Y5Al2Te (I4/mcm); r2SCAN meta-GGA; electron occupation of the 4d subshell per yttrium atom: 2.1; occupied Y 4d band centre relative to E_F: -1.53 eV; electron occupation of the 3p subshell per aluminum atom: 2.5; occupied Al 3p band centre relative to E_F: -1.62 eV; electron occupation of the 5s subshell per tellurium atom: 1.6; occupied Te 5s band centre relative to E_F: -12.61 eV
Tl2U3SbO12 (C2/m); r²SCAN+U; electron occupation of the 2p subshell per oxygen atom: 4.6; VBM-referenced center of mass of the occupied O 2p partial DOS: -2.89 eV
C14H12Cl2N2 (P2_1/c); r²SCAN+rVV10; electron occupation of the 3p subshell per chlorine atom: 5.1; VBM-referenced center of mass of the occupied Cl 3p partial DOS: -3.29 eV
Ta3VGe2C2 (P3m1); r2SCAN meta-GGA; electron occupation of the 4p subshell per germanium atom: 2.9; occupied Ge 4p band centre relative to E_F: -3.63 eV; electron occupation of the 2p subshell per carbon atom: 3.3; occupied C 2p band centre relative to E_F: -5.07 eV
ScPd9In2 (P4/mmm); r2SCAN meta-GGA; electron occupation of the 5p subshell per indium atom: 1.9; occupied In 5p band centre relative to E_F: -3.63 eV
LaY3N4 (P2/c); r2SCAN meta-GGA; electron occupation of the 5d subshell per lanthanum atom: 1.5; VBM-referenced center of mass of the occupied La 5d partial DOS: -1.83 eV; electron occupation of the 4f subshell per lanthanum atom: 0.2; VBM-referenced center of mass of the occupied La 4f partial DOS: -1.20 eV; electron occupation of the 4d subshell per yttrium atom: 1.5; VBM-referenced center of mass of the occupied Y 4d partial DOS: -1.77 eV
Y2Pt4Zn3 (Cmce); r2SCAN meta-GGA; electron occupation of the 4d subshell per yttrium atom: 2.1; occupied Y 4d band centre relative to E_F: -3.14 eV; electron occupation of the 5d subshell per platinum atom: 9.2; occupied Pt 5d band centre relative to E_F: -3.43 eV; electron occupation of the 3d subshell per zinc atom: 10; occupied Zn 3d band centre relative to E_F: -7.41 eV
Y6NiSe5 (C2/m); r2SCAN meta-GGA; electron occupation of the 4d subshell per yttrium atom: 2.1; electron occupation of the 3d subshell per nickel atom: 8.8; occupied Ni 3d band centre relative to E_F: -2.13 eV; electron occupation of the 4p subshell per selenium atom: 4.7; occupied Se 4p band centre relative to E_F: -4.62 eV
La3GeBi (Cmcm); r²SCAN+rVV10; electron occupation of the 4p subshell per germanium atom: 2.9; occupied Ge 4p band centre relative to E_F: -1.65 eV; electron occupation of the 6s subshell per bismuth atom: 1.6; occupied Bi 6s band centre relative to E_F: -10.79 eV; electron occupation of the 6p subshell per bismuth atom: 3.7; occupied Bi 6p band centre relative to E_F: -2.36 eV
Rb2(SH)I (P2_1/m); r²SCAN+rVV10; electron occupation of the 4p subshell per rubidium atom: 6.0; VBM-referenced center of mass of the occupied Rb 4p partial DOS: -9.72 eV; electron occupation of the 1s subshell per hydrogen atom: 0.9; VBM-referenced center of mass of the occupied H 1s partial DOS: -7.31 eV; electron occupation of the 3p subshell per sulfur atom: 5.0; VBM-referenced center of mass of the occupied S 3p partial DOS: -0.92 eV
FrFeVF6 (Imma); r²SCAN+U; electron occupation of the 3d subshell per iron atom: 6.1; VBM-referenced center of mass of the occupied Fe 3d partial DOS: -3.22 eV; electron occupation of the 3d subshell per vanadium atom: 2.9; VBM-referenced center of mass of the occupied V 3d partial DOS: -2.81 eV; electron occupation of the 2p subshell per fluorine atom: 5.7; VBM-referenced center of mass of the occupied F 2p partial DOS: -5.34 eV
Hf2MoAl3 (R-3m); r2SCAN meta-GGA; electron occupation of the 5d subshell per hafnium atom: 2.9; occupied Hf 5d band centre relative to E_F: -1.89 eV; electron occupation of the 4d subshell per molybdenum atom: 5.5; occupied Mo 4d band centre relative to E_F: -2.06 eV; electron occupation of the 3p subshell per aluminum atom: 2.3; occupied Al 3p band centre relative to E_F: -3.39 eV
Y2NiPtBi2 (Pm); r2SCAN meta-GGA; electron occupation of the 4d subshell per yttrium atom: 2.1; occupied Y 4d band centre relative to E_F: -2.83 eV; electron occupation of the 3d subshell per nickel atom: 9.0; occupied Ni 3d band centre relative to E_F: -1.95 eV; electron occupation of the 5d subshell per platinum atom: 9.0; occupied Pt 5d band centre relative to E_F: -3.80 eV
Rb2MgNp2Se6 (C2/m); r²SCAN+rVV10; electron occupation of the 4p subshell per rubidium atom: 6.0; VBM-referenced center of mass of the occupied Rb 4p partial DOS: -10.48 eV; electron occupation of the 6d subshell per neptunium atom: 2.3; electron occupation of the 5f subshell per neptunium atom: 3.9; VBM-referenced center of mass of the occupied Np 5f partial DOS: -0.58 eV; electron occupation of the 4p subshell per selenium atom: 4.7
CaMnTi2N4 (Cmcm); r2SCAN meta-GGA; electron occupation of the 3d subshell per manganese atom: 5.3; occupied Mn 3d band centre relative to E_F: -3.31 eV; electron occupation of the 3d subshell per titanium atom: 2.3; occupied Ti 3d band centre relative to E_F: -3.72 eV; electron occupation of the 2p subshell per nitrogen atom: 4.3; occupied N 2p band centre relative to E_F: -4.40 eV
K2CoSi4O10 (P-1); r²SCAN+U; electron occupation of the 3p subshell per potassium atom: 6.0; VBM-referenced center of mass of the occupied K 3p partial DOS: -12.50 eV; electron occupation of the 3d subshell per cobalt atom: 7.2; VBM-referenced center of mass of the occupied Co 3d partial DOS: -2.31 eV; electron occupation of the 3p subshell per silicon atom: 0.9; VBM-referenced center of mass of the occupied Si 3p partial DOS: -6.04 eV